Relaxed structures from a DFT study of randomly placed Zr atoms on Rh sites in Rh (Fm-3m); 12.0 per 100 lattice sites

They can include metastable forms, forms that only their symmetry keeps from distorting, and reference structures, such as a clean host or a free molecule. Many lattices were held, and may come from another functional. Learned potentials proposed many of the starting structures, and made any amorphous part.

A periodic cell (183 Rh and 25 Zr atoms), relaxed in PBEsol with the lattice free:
208
Lattice="3.847 -9.631 9.6144 3.8464 -7.704 -11.5361 13.4547 5.7745 -0.0003" pbc="T T T"
Rh 5.715 -7.647 -9.633
Zr 7.791 -5.876 -9.596
Rh 11.508 -5.808 -9.585
Rh 13.451 -3.857 -9.562
Rh 17.21 -3.872 -9.638
Rh 9.592 -3.805 -9.639
Rh 15.307 -1.952 -9.611
Zr 5.756 -9.689 -7.973
Rh 9.599 -9.649 -7.666
Rh 7.734 -7.788 -7.651
Rh 3.772 -7.707 -7.713
Rh 11.542 -7.726 -7.687
Rh 5.766 -5.796 -7.669
Rh 9.657 -5.821 -7.66
Rh 13.49 -5.809 -7.657
Rh 17.266 -5.826 -7.689
Rh 15.377 -3.892 -7.668
Rh 13.497 -1.92 -7.682
Rh 15.359 0.039 -7.741
Zr 11.548 -3.958 -7.618
Rh 7.715 -3.855 -7.636
Rh 9.614 -11.565 -5.762
Rh 11.543 -9.605 -5.813
Zr 5.733 -7.827 -5.814
Rh 9.639 -7.739 -5.79
Rh 13.433 -7.708 -5.762
Rh 17.24 -7.713 -5.759
Rh 3.826 -5.815 -5.765
Rh 7.709 -5.784 -5.841
Rh 15.362 -5.844 -5.764
Zr 1.931 -3.859 -5.777
Rh 5.716 -3.86 -5.828
Rh 13.554 -3.89 -5.771
Rh 17.201 -3.877 -5.804
Rh 11.611 -1.956 -5.767
Rh 15.395 -1.873 -5.772
Rh 13.467 -0.021 -5.812
Zr 5.775 -11.611 -5.672
Rh 7.749 -9.678 -5.744
Rh 11.545 -5.852 -5.738
Rh 9.655 -3.832 -5.744
Rh 7.637 -1.929 -5.739
Rh 7.681 0.023 -3.977
Rh 11.531 -11.501 -3.904
Rh 9.675 -9.616 -3.876
Rh 13.44 -9.625 -3.861
Rh 7.777 -7.696 -3.913
Rh 15.336 -7.705 -3.91
Zr 5.8 -5.765 -3.856
Rh 9.614 -5.82 -3.91
Rh 13.432 -5.795 -3.868
Rh 17.272 -5.803 -3.857
Rh 11.585 -3.858 -3.902
Rh 7.656 -3.831 -3.912
Rh 13.489 -1.958 -3.897
Rh 5.717 -1.908 -3.893
Rh 11.676 -0.03 -3.87
Rh 9.645 -13.444 -3.819
Rh 7.76 -11.581 -3.846
Rh 15.338 -11.464 -3.834
Rh 5.702 -9.622 -3.807
Rh 17.245 -9.565 -3.842
Rh 3.799 -7.715 -3.795
Rh 11.546 -7.731 -3.805
Rh 19.219 -7.702 -3.838
Rh 15.369 -3.863 -3.818
Rh 3.861 -3.824 -3.842
Rh 9.649 -1.982 -3.834
Rh 15.37 -0.039 -3.821
Rh 13.501 1.925 -3.832
Zr 15.397 -13.589 -2.042
Rh 9.712 -11.505 -1.953
Rh 17.228 -11.526 -1.983
Zr 9.667 -4.025 -2.012
Zr 7.57 -1.747 -2.038
Zr 9.783 0.198 -2.036
Rh 9.571 -15.345 -1.92
Rh 11.527 -13.487 -1.92
Rh 7.698 -13.383 -1.939
Rh 5.724 -11.583 -1.916
Rh 13.392 -11.497 -1.927
Zr 7.702 -9.617 -1.938
Rh 11.487 -9.605 -1.911
Zr 19.225 -9.636 -1.916
Rh 15.372 -9.531 -1.932
Rh 13.454 -7.753 -1.93
Rh 5.758 -7.675 -1.922
Rh 9.663 -7.692 -1.9
Rh 17.277 -7.687 -1.902
Rh 7.684 -5.861 -1.87
Rh 3.755 -5.755 -1.937
Rh 11.611 -5.797 -1.925
Zr 15.357 -5.782 -1.913
Rh 1.92 -3.875 -1.917
Rh 13.426 -3.875 -1.925
Rh 17.321 -3.85 -1.944
Rh 15.309 -2.018 -1.897
Rh 3.788 -1.942 -1.924
Rh 11.549 -1.913 -1.911
Rh 5.627 -0.025 -1.858
Rh 13.503 -0.011 -1.905
Rh 11.64 1.936 -1.94
Rh 13.537 3.851 -1.903
Zr 5.658 -3.864 -1.769
Rh 5.715 1.914 -0.067
Rh 7.696 -15.44 0.028
Zr 9.54 -13.364 0.032
Rh 7.66 -11.529 0.021
Rh 11.589 -11.522 -0.008
Zr 15.369 -11.357 -0.009
Rh 5.726 -9.633 0.038
Rh 9.604 -9.634 0.015
Rh 13.418 -9.56 0.041
Rh 17.337 -9.567 0.023
Zr 3.83 -7.705 0.019
Rh 7.672 -7.69 0.03
Rh 11.515 -7.668 0.024
Rh 15.342 -7.725 0.012
Rh 19.276 -7.647 0.027
Rh 13.434 -5.814 0.015
Rh 17.319 -5.764 0.026
Rh 7.742 -3.854 0.025
Rh 11.593 -3.885 0.029
Rh 1.931 -1.952 0.028
Rh 5.802 -1.968 0.032
Rh 13.455 -1.951 0.005
Rh 15.333 -0.066 -0.01
Rh 0.072 0.009 -0.006
Rh 3.811 -0.048 0.02
Rh 7.685 -0.04 0.036
Rh 11.632 0.002 0.038
Rh 13.493 1.927 0.019
Zr 11.489 3.858 0.003
Rh 5.796 -5.82 0.052
Rh 9.636 -5.795 0.064
Rh 3.769 -3.89 0.06
Rh 15.326 -3.867 0.066
Rh 9.634 1.815 0.11
Zr 9.714 -1.923 0.22
Rh 7.67 -13.489 1.948
Rh 13.39 -11.585 1.917
Rh 5.786 -11.489 1.945
Rh 9.625 -11.516 1.916
Rh 7.718 -9.613 1.886
Rh 11.53 -9.609 1.913
Rh 5.757 -7.73 1.939
Rh 13.48 -7.685 1.903
Rh 17.3 -7.681 1.877
Rh 7.675 -5.777 1.939
Rh 15.406 -5.788 1.884
Rh 3.84 -5.741 1.932
Rh 1.887 -3.933 1.928
Rh 5.774 -3.866 1.914
Rh 9.619 -3.881 1.949
Rh 13.443 -3.868 1.942
Rh 3.901 -1.933 1.914
Rh 5.796 -0.033 1.944
Rh 13.482 0 1.944
Rh 15.411 -9.608 1.98
Rh 9.599 -7.713 1.951
Rh 11.505 -5.765 1.963
Rh 17.291 -3.87 1.954
Rh 7.681 -1.972 1.956
Rh 11.62 -1.917 1.963
Rh 15.353 -1.919 1.953
Rh 9.614 0.013 1.987
Rh 11.54 1.861 1.952
Rh 7.673 -11.516 3.809
Zr 13.491 -9.659 3.836
Rh 5.779 -9.643 3.803
Rh 9.615 -9.591 3.782
Rh 3.866 -7.656 3.807
Rh 7.669 -7.703 3.817
Rh 11.504 -7.634 3.76
Rh 5.802 -5.801 3.82
Rh 17.293 -5.78 3.829
Rh 13.483 -5.749 3.786
Rh 7.681 -3.873 3.822
Rh 11.537 -3.853 3.834
Rh 15.369 -3.816 3.753
Rh 9.597 -1.945 3.835
Rh 15.387 0.004 3.835
Rh 15.439 -7.648 3.853
Rh 9.599 -5.784 3.868
Rh 3.893 -3.853 3.863
Rh 13.468 -1.901 3.889
Rh 11.528 -0.088 3.874
Rh 5.834 -7.7 5.746
Rh 13.478 -7.666 5.678
Rh 3.945 -5.788 5.739
Rh 15.424 -5.842 5.744
Rh 7.676 -5.702 5.739
Rh 9.582 -3.841 5.747
Rh 11.468 -1.965 5.719
Rh 5.758 -11.558 5.786
Rh 7.601 -9.673 5.77
Zr 9.433 -7.831 5.763
Zr 11.52 -5.779 5.836
Zr 17.298 -3.821 5.756
Zr 13.624 -3.729 5.796
Rh 15.417 -1.796 5.78
Rh 5.757 -9.6 7.729
Rh 11.473 -7.838 7.696
Rh 3.903 -7.637 7.681
Rh 13.516 -5.839 7.654
Rh 9.52 -5.728 7.663
Rh 15.448 -3.837 7.692
Rh 7.617 -7.664 7.753

A periodic cell (183 Rh and 25 Zr atoms), relaxed in PBEsol with the lattice free:
208
Lattice="3.8535 -7.6934 -11.527 -11.5591 3.8519 -7.6876 7.6982 11.5357 -3.8422" pbc="T T T"
Rh -0.011 5.784 -21.169
Rh -1.942 3.87 -21.145
Rh -2.001 1.925 -19.277
Rh -3.836 3.857 -19.255
Rh -5.758 -1.86 -19.24
Rh -3.835 0.018 -19.208
Rh -0.024 3.87 -19.23
Rh -1.902 5.727 -19.199
Rh 1.891 5.779 -19.241
Rh 0.008 7.701 -19.202
Zr -0.178 1.93 -17.427
Rh -7.682 -1.918 -17.269
Rh -3.931 -1.88 -17.323
Rh -5.746 0.022 -17.299
Rh -1.982 -0.036 -17.291
Rh -3.829 1.924 -17.265
Rh 3.87 1.981 -17.304
Rh 1.855 3.752 -17.304
Rh -1.998 3.872 -17.285
Rh 5.77 3.903 -17.284
Rh -3.877 5.813 -17.272
Rh 0.017 5.763 -17.335
Zr 3.826 5.754 -17.309
Rh -1.924 7.685 -17.341
Rh 1.916 7.704 -17.269
Rh -0.005 9.623 -17.294
Rh -5.801 -3.832 -17.232
Rh -1.976 -5.74 -15.393
Rh -3.859 -3.81 -15.387
Rh -5.784 -1.917 -15.369
Rh -1.999 -1.913 -15.395
Rh 1.905 -1.948 -15.411
Rh -7.66 0.022 -15.407
Rh -3.874 -0.031 -15.353
Rh -0.029 0.041 -15.438
Rh 3.98 0.036 -15.369
Rh -5.748 1.905 -15.368
Rh -2.017 1.922 -15.387
Rh 5.788 1.926 -15.41
Rh -3.867 3.855 -15.362
Rh 7.696 3.858 -15.4
Rh -2.007 5.835 -15.375
Rh 1.914 5.78 -15.426
Rh 0.001 7.646 -15.395
Rh 3.867 7.766 -15.393
Rh -1.883 9.561 -15.373
Rh 1.902 9.612 -15.402
Rh -0.034 -3.839 -15.328
Rh 3.908 3.866 -15.347
Zr -0.135 4.047 -15.261
Rh -5.714 5.777 -15.346
Rh 5.822 5.812 -15.338
Rh -3.857 7.761 -15.342
Zr 2.072 1.949 -15.169
Rh 1.908 -3.914 -13.461
Rh -1.935 -3.837 -13.467
Rh -3.862 -1.946 -13.486
Zr -0.005 -1.9 -13.47
Zr 3.851 -1.938 -13.452
Rh -9.506 0.01 -13.454
Rh -5.793 -0.009 -13.479
Rh -2.006 0.014 -13.46
Rh 1.948 -0.047 -13.458
Rh -7.683 1.908 -13.458
Rh -3.939 1.924 -13.451
Rh -0.098 1.869 -13.522
Rh 5.849 3.817 -13.471
Rh -5.753 3.857 -13.453
Rh 1.961 3.985 -13.465
Rh -3.89 5.825 -13.501
Rh 3.893 5.761 -13.545
Rh -1.931 7.707 -13.461
Rh 5.752 7.745 -13.494
Rh -0.058 9.615 -13.479
Rh -0.047 -5.754 -13.44
Rh 5.799 -0.045 -13.363
Rh 4.041 1.873 -13.416
Rh 7.682 1.91 -13.445
Rh -2.043 3.809 -13.42
Zr 9.542 3.856 -13.372
Rh -0.097 5.82 -13.352
Rh 7.691 5.822 -13.45
Rh -5.77 7.736 -13.442
Zr 1.908 7.676 -13.404
Rh -3.829 9.588 -13.419
Rh 3.791 9.613 -13.449
Rh -1.93 11.547 -13.424
Zr 2.027 1.929 -11.685
Rh -3.889 -0.043 -11.573
Rh -0.041 0.008 -11.558
Rh -5.794 1.876 -11.557
Rh -1.995 1.908 -11.593
Rh -7.625 3.844 -11.573
Rh -0.05 3.808 -11.631
Rh -3.904 3.862 -11.552
Rh -2.038 5.798 -11.579
Rh 3.904 7.765 -11.563
Rh 1.851 9.688 -11.564
Rh 1.925 -5.711 -11.505
Rh 3.864 -3.878 -11.546
Rh -0.026 -3.819 -11.496
Rh 1.943 -1.95 -11.459
Rh -1.982 -1.904 -11.541
Rh 5.846 -1.94 -11.475
Rh -7.699 -0.048 -11.507
Rh 3.925 -0.013 -11.454
Rh 5.825 1.925 -11.46
Rh -9.578 1.959 -11.533
Rh 3.892 3.846 -11.54
Rh 7.705 3.798 -11.497
Rh 1.996 5.713 -11.468
Zr 5.681 5.702 -11.517
Rh -5.79 5.785 -11.545
Rh 9.663 5.779 -11.488
Rh -3.878 7.684 -11.495
Rh -0.107 7.772 -11.491
Zr 7.796 7.797 -11.482
Rh -5.747 9.61 -11.468
Rh -1.959 9.643 -11.51
Rh -3.86 11.548 -11.503
Rh 0.008 11.517 -11.511
Rh -1.904 13.354 -11.482
Rh 1.914 -0.053 -9.67
Rh -5.818 -0.02 -9.656
Rh -7.692 1.892 -9.663
Rh -9.554 3.797 -9.657
Rh -5.794 3.882 -9.657
Rh -2.002 3.872 -9.664
Zr -0.102 5.721 -9.746
Rh -3.894 5.778 -9.653
Rh 1.973 -3.857 -9.628
Rh 3.935 -1.961 -9.628
Rh -0.001 -1.895 -9.63
Rh -1.96 -0.079 -9.61
Rh 5.844 0 -9.612
Zr -3.863 1.903 -9.605
Zr -0.128 1.856 -9.632
Rh 3.884 1.933 -9.583
Rh 1.967 3.819 -9.554
Rh 7.738 5.678 -9.624
Rh -7.647 5.805 -9.603
Rh -5.796 7.667 -9.596
Rh -1.991 7.728 -9.578
Rh 5.725 7.689 -9.565
Zr 2.048 7.773 -9.627
Rh -0.045 9.591 -9.631
Rh -3.878 9.653 -9.581
Rh 3.835 9.69 -9.628
Rh -1.908 11.546 -9.577
Rh 1.874 11.528 -9.578
Rh 5.775 3.792 -9.548
Rh 3.863 5.715 -9.526
Rh -0.029 13.444 -9.541
Zr -11.421 3.834 -7.803
Zr 7.855 7.611 -7.816
Rh -1.944 -1.894 -7.664
Rh 2.004 -1.943 -7.719
Rh -3.884 -0.064 -7.706
Rh 0.047 -0.007 -7.709
Zr 3.874 0 -7.696
Rh -5.841 1.845 -7.7
Rh -1.927 1.932 -7.699
Zr -7.731 3.828 -7.678
Rh 3.828 3.788 -7.675
Rh -3.908 3.896 -7.705
Rh -2.025 5.721 -7.743
Rh 5.778 5.738 -7.681
Rh -5.772 5.785 -7.661
Rh 1.928 5.759 -7.668
Rh -3.887 7.698 -7.723
Rh 0.064 7.683 -7.727
Rh -1.926 9.601 -7.695
Rh 1.959 9.653 -7.67
Zr 5.684 9.785 -7.742
Rh -0.017 11.477 -7.689
Rh 3.774 11.587 -7.655
Rh 1.95 1.928 -7.648
Rh 3.887 7.7 -7.62
Zr 0.009 3.862 -7.433
Zr -1.819 7.532 -5.863
Rh -1.872 0.03 -5.829
Rh 1.933 -0.04 -5.751
Rh -0.016 1.836 -5.763
Zr -3.882 1.94 -5.791
Rh -5.839 3.872 -5.754
Rh 3.874 5.712 -5.761
Rh 1.963 7.704 -5.788
Rh 7.725 9.531 -5.809
Rh 0.06 -1.868 -5.745
Rh 3.946 1.949 -5.735
Rh 2.022 3.796 -5.698
Rh -1.994 3.913 -5.726
Rh -3.944 5.78 -5.73
Rh 0.133 5.791 -5.699
Rh 3.82 9.625 -5.701
Rh 5.717 11.582 -5.716
Zr 5.699 7.622 -5.589
Rh -0.027 3.847 -3.908
Rh -0.019 -0.011 -3.756
Rh -1.901 1.898 -3.826
Zr 1.946 1.907 -3.839
Rh 3.925 3.892 -3.796
Rh 1.988 5.716 -3.838
Rh 3.771 7.676 -3.801
Rh 5.756 9.644 -3.818
Rh 0.007 1.986 -1.901
Rh 1.977 3.847 -1.889
Rh 3.82 5.766 -1.942

A periodic cell (183 Rh and 25 Zr atoms), relaxed in PBEsol with the lattice free:
208
Lattice="0.0159 7.688 11.5381 -0.0109 -11.5464 7.7015 15.3818 0.0198 0.008" pbc="T T T"
Rh 3.909 -0.033 0.063
Rh 3.912 -1.916 1.888
Zr 7.646 -1.83 1.941
Zr 11.589 -1.798 1.918
Rh 15.342 -1.776 1.9
Rh 1.9 -0.011 1.907
Rh 5.836 0.031 1.942
Rh 9.625 0.062 1.923
Rh 13.427 0.06 1.956
Zr 0.071 -3.732 3.562
Rh 1.962 -5.704 3.82
Rh 5.8 -5.726 3.85
Rh 3.84 -3.853 3.802
Rh 1.992 -1.925 3.79
Rh 0.018 -0.023 3.845
Rh 3.902 -0.004 3.816
Rh 7.702 0.084 3.839
Rh 9.6 -5.802 3.938
Rh 7.705 -3.824 3.908
Rh 11.537 -3.801 3.882
Rh 5.745 -1.914 3.88
Rh 9.607 -1.889 3.9
Rh 13.46 -1.892 3.896
Rh 11.504 0.074 3.908
Rh 1.934 1.895 3.897
Rh 5.825 1.904 3.867
Rh 9.617 1.943 3.875
Rh 13.411 1.927 3.853
Rh 9.643 -3.851 5.725
Rh 13.452 -3.863 5.736
Rh 5.692 -3.83 5.737
Rh 7.703 -1.855 5.714
Rh 11.559 -1.887 5.741
Rh 1.998 -0.032 5.709
Rh 13.439 0.08 5.745
Rh 3.902 1.946 5.731
Rh 15.338 1.915 5.727
Rh 1.888 3.791 5.75
Rh 1.864 -7.749 5.797
Rh 5.831 -7.678 5.81
Rh 9.613 -7.736 5.801
Rh 13.377 -7.72 5.778
Rh 3.831 -5.758 5.778
Rh 7.668 -5.823 5.778
Rh 11.528 -5.81 5.823
Zr 0.137 -5.67 5.827
Rh 2.017 -3.773 5.751
Rh 3.862 -1.871 5.802
Rh 5.787 0.01 5.774
Rh 9.6 0.049 5.761
Rh 7.706 1.925 5.824
Rh 11.49 1.995 5.808
Rh 5.848 3.841 5.759
Rh 9.621 3.859 5.811
Rh 13.449 3.851 5.794
Zr 15.367 -1.83 5.89
Rh 3.842 -7.697 7.576
Rh 9.582 -5.813 7.637
Rh 13.445 -5.77 7.627
Zr 7.683 -3.739 7.551
Rh 5.778 -1.881 7.621
Zr 1.918 1.807 7.605
Rh -0.006 -11.492 7.689
Rh 7.674 -11.501 7.681
Rh 5.776 -9.653 7.667
Rh 13.37 -9.681 7.72
Rh 1.967 -9.649 7.705
Rh 9.598 -9.614 7.701
Zr 15.255 -7.859 7.731
Rh 7.713 -7.703 7.716
Rh 11.546 -7.724 7.715
Rh 5.77 -5.762 7.68
Rh 3.912 -3.815 7.72
Rh 11.484 -3.782 7.667
Rh 13.425 -1.971 7.737
Rh 1.979 -1.865 7.665
Rh 9.599 -1.899 7.675
Rh 7.721 -0.022 7.691
Zr 11.542 0.032 7.705
Rh 3.908 0.057 7.668
Rh 5.808 1.905 7.695
Rh 9.584 1.978 7.69
Rh 13.474 2.018 7.655
Rh 0.042 3.84 7.692
Rh 7.651 3.845 7.697
Zr 3.979 3.95 7.699
Rh 11.529 3.862 7.709
Rh 1.96 -5.757 7.762
Rh 0.019 -3.881 7.762
Rh 15.317 0.048 7.755
Rh 3.842 -9.722 9.641
Rh 0.041 -9.626 9.646
Rh 7.659 -9.612 9.62
Zr 5.621 -7.79 9.619
Rh 9.59 -7.785 9.635
Zr 11.501 -5.767 9.616
Rh 15.336 -5.815 9.625
Rh 3.899 -5.631 9.648
Rh 1.89 -3.864 9.579
Rh 5.83 -3.848 9.642
Rh 9.608 -3.813 9.584
Rh 13.464 -3.846 9.592
Rh 11.508 -2.015 9.619
Rh 0.058 -1.89 9.586
Zr 3.873 -1.924 9.649
Rh 7.615 -1.878 9.63
Rh 5.82 0.049 9.607
Rh 9.568 0.019 9.598
Rh 13.406 0.009 9.608
Rh 3.868 1.908 9.625
Rh 7.708 1.935 9.589
Rh 11.535 1.949 9.614
Rh 5.823 3.831 9.629
Rh 1.953 3.907 9.601
Rh 9.598 3.85 9.629
Rh 13.417 3.875 9.618
Rh 0.014 5.723 9.597
Rh 3.905 5.807 9.628
Rh 7.694 5.772 9.626
Rh 11.513 5.772 9.639
Rh 11.553 -9.612 9.651
Zr 2.113 -7.774 9.655
Rh 13.44 -7.74 9.699
Zr 7.815 -5.772 9.713
Rh 1.918 0.011 9.681
Zr 15.287 1.975 9.778
Rh 3.926 3.88 11.448
Rh 15.318 -7.691 11.546
Zr 13.408 -1.941 11.542
Rh 0.008 -0.079 11.534
Rh 11.517 0.074 11.474
Rh 9.564 1.901 11.457
Rh 2.051 2.005 11.496
Rh 7.728 3.845 11.542
Rh 11.482 3.853 11.533
Rh 5.801 5.77 11.514
Rh 9.612 5.787 11.484
Rh 13.477 5.828 11.49
Rh 7.726 -7.717 11.578
Rh 11.485 -7.707 11.555
Rh 5.75 -5.782 11.589
Rh 13.492 -5.791 11.569
Rh 3.911 -3.827 11.601
Rh 7.644 -3.826 11.587
Rh 15.357 -3.826 11.552
Rh 1.887 -2.025 11.581
Rh 5.837 -1.882 11.578
Zr 9.622 -1.918 11.556
Rh 3.915 0.027 11.577
Rh 7.665 0.046 11.56
Rh 13.424 1.922 11.582
Rh 5.78 1.953 11.56
Rh 15.382 3.926 11.593
Rh 1.949 5.778 11.57
Rh 3.864 -7.691 11.672
Rh 9.603 -5.773 11.652
Zr 1.916 -5.645 11.693
Rh 11.528 -3.921 11.684
Zr 1.839 0.002 13.363
Rh 11.491 1.875 13.425
Rh 15.368 1.957 13.367
Rh 2.065 3.814 13.396
Rh 13.421 3.862 13.373
Rh 7.662 -5.766 13.491
Rh 11.552 -5.815 13.486
Rh 15.344 -5.764 13.512
Rh 3.9 -5.743 13.526
Rh 9.569 -3.894 13.495
Rh 13.428 -3.909 13.466
Rh 1.941 -3.805 13.549
Rh 5.82 -3.832 13.494
Rh 15.35 -2.011 13.548
Rh 3.877 -1.937 13.454
Rh 7.695 -1.896 13.531
Rh 11.503 -1.858 13.519
Rh 5.758 -0.031 13.465
Rh 9.578 0.038 13.489
Rh 13.489 -0.049 13.454
Rh 3.906 1.918 13.474
Rh 7.632 1.906 13.469
Zr 9.61 3.643 13.492
Rh 5.811 3.863 13.461
Rh 1.874 -5.805 15.344
Zr 13.281 1.828 15.307
Rh 9.574 -5.82 15.423
Rh 5.858 -5.727 15.421
Rh 15.282 -3.887 15.382
Rh 3.885 -3.841 15.388
Rh 7.758 -3.846 15.414
Zr 11.523 -3.849 15.404
Rh 5.792 -1.97 15.409
Rh 1.954 -1.907 15.402
Rh 9.524 -1.935 15.389
Rh 13.483 -1.901 15.38
Rh 11.447 -0.08 15.392
Rh 7.655 0.003 15.389
Rh 13.412 -5.808 15.459
Rh 0.014 -0.015 15.452
Zr 3.946 -0.001 15.505
Rh 15.327 -1.939 17.249
Zr 1.928 -3.872 17.295
Rh 5.783 -3.876 17.306
Rh 9.584 -3.839 17.33
Rh 13.477 -3.848 17.344
Rh 7.693 -1.927 17.289
Rh 11.5 -1.932 17.296
Rh 3.94 -1.996 17.354
Rh 11.478 -3.844 19.182
